Simulation summary

GGA-PBEsol gives La4ThSb5 (#87) a density of 7.03 g/cm³, an energy above competing phases of 0 meV/atom and a states at Fermi level of 0.28 per eV per atom.
r²SCAN+rVV10 predicts that EuDyCuS3 (Pnma) (remark: 4f moments left out; the magnetic order is undecided) has a net moment of 0.0 μB/atom.